Crystal & Space group & Case & Method & Remark & Result & expt. \\
\hline
intermetallic Ta2FeZn3 & R-3m & - & PBEsol & not the ground state & C33 303.1 GPa; C44 107.7 GPa; Γ-point frequency of the computational cell's topmost phonon branch 383.0 cm-1; largest local spin magnetic moment μ_spin 1.343 μ_B; Poisson's ratio (Hill) 0.264; longitudinal acoustic velocity (polycrystalline average) 4.988 km/s & - \\
β-Ti3Au & Pm-3n & - & r2SCAN & without LO-TO splitting & top zone-centre optical mode 313 cm-1 & - \\
Ta2WN3 (tantalum tungsten nitride) & Cm & - & PET-OMAD-S (machine-learned potential) & - & isotropic shear modulus μ (Hill approximation) 193.2 GPa; Hill-averaged Young's modulus 486.4 GPa; Poisson's ratio (Hill) 0.259; longitudinal acoustic velocity (polycrystalline average) 6.179 km/s; polycrystalline transverse sound velocity 3.524 km/s; Debye temperature from elastic constants 533.2 K & - \\
Nb2Mo3Si & Cmmm & - & PBEsol & - & formation enthalpy -0.18 eV per atom & - \\
intermetallic Zn4GaSn & Pmmm & - & r2SCAN & - & formation enthalpy 0.16 eV per atom & - \\
Sc2AuIn & P4/mmm & - & r²SCAN+SOC & - & formation enthalpy -0.73 eV per atom & - \\
Zn3SSe2 & P31m & - & r²SCAN0 & - & calculated direct band gap 3.653 eV & - \\
MnSF & P3m1 & - & rVV10 & not the ground state & C33 34.52 GPa; C44 5.72 GPa; largest local spin magnetic moment μ_spin 3.712 μ_B; isotropic shear modulus μ (Hill approximation) 7.15 GPa; Hill-averaged Young's modulus 20.20 GPa; Poisson's ratio (Hill) 0.413 & - \\
Al3BP4 & R3m & - & r2SCAN & - & mass per unit volume 2.432 g/cm3; average distance from each atom to its closest neighbor 2.221 angstrom; cell parameter a 3.717 angstrom; lattice parameter c 36.91 angstrom; Al-site bond length averaged over the 4 nearest neighbours 2.329 angstrom & - \\
Zn4O3S & I-42m & at 12 GPa & HISS & - & calculated band gap Eg 3.36 eV & - \\
CaZnSbH & P3m1 & - & r2SCAN & - & static relative permittivity 20.8 & - \\
gamma′-TiCo3 & - & -1.2% biaxial strain in the (111) plane & r2SCAN & doubtful; without LO-TO splitting & top zone-centre optical mode 314 cm-1 & - \\
silver aluminium selenide (AgAlSe2) & P42/m & - & r2SCAN & - & cell parameter a 6.257 angstrom; lattice parameter c 6.117 angstrom; mass per unit volume 4.061 g/cm3; average distance from each atom to its closest neighbor 2.436 angstrom & AgAlSe2 (chalcopyrite, I-42d): density 5.07 g/cm³ (X-ray) \\
Hf2SnSiO8 & Cmm2 & - & HSE06 & - & formation enthalpy -2.80 eV per atom & - \\
intermetallic SrMgIn4Pd2 & Immm & - & optB88-vdW & - & calculated band gap Eg 0.00 eV & - \\
cadmium orthosilicate (Cd2SiO4) & I-42d & - & r2SCAN & - & volume 13.7 Å^3/atom & - \\